First-principles data

According to HSE06@PBE, t-hafnium oxide (+4.5% shear strain between [001] and [100]) has a computed smallest direct gap of 6.649 eV. Experimentally, unstrained HfO2 (phase not stated) has a smallest direct gap of 5.9 eV.